First-principles data

## Li2 Se3 Si1 (Imm2)
PBEsol results
volume per atom: 22.3 Å3/atom

## In1 S1 Se1 Ti1 (R3m)
BEEF-vdW results
E_form: -0.95 eV atom⁻¹